{"formula": "Sc6RuRh", "sg": "I4/mmm", "xc": "r2SCAN meta-GGA", "formation enthalpy [eV/atom]": -0.42}
{"formula": "hexagonal NaLiO2", "sg": "P63/mmc", "xc": "r2SCAN meta-GGA", "formation enthalpy [eV/atom]": -1.39}
{"formula": "tetragonal La2Pd4AgAl3", "sg": "P-4m2", "xc": "r2SCAN meta-GGA", "formation enthalpy [eV/atom]": -0.77}
{"formula": "K2NpO2Cl4", "sg": "C2/m", "xc": "r²SCAN+rVV10", "formation enthalpy [eV/atom]": -2.42}
{"formula": "monoclinic Y3Mg4Cu2", "sg": "C2/m", "xc": "r2SCAN meta-GGA", "formation enthalpy [eV/atom]": -0.07}
{"formula": "Sc2AlCrS6", "sg": "R3", "xc": "r2SCAN meta-GGA", "formation enthalpy [eV/atom]": -1.59}
{"formula": "orthorhombic NaSrInBr4", "sg": "Imma", "xc": "r²SCAN+rVV10", "formation enthalpy [eV/atom]": -1.68}
{"formula": "tetragonal Ti2NbAuC", "sg": "P4/mmm", "xc": "r2SCAN meta-GGA", "formation enthalpy [eV/atom]": -0.56}